First-principles data

crystal, case, method, remark, shortest Rh–Rh bond length [Å], upper end of the Rh–Rh bond-length range [Å], r(Rh_surf–Cl_ads) [Å]
clean (111) surface of rhodium, "surface Rh atom (bonded to 9 Rh, and to Cl of the adsorbate; level with the adsorbate-free surface's top heavy atom; one of 4 alike) beside the adsorbed product of the step WCl5 → WCl4* + Cl*, coverage 1.01 per nm²", r²SCAN+rVV10, the product may have lower forms, 2.62, 2.72, 2.43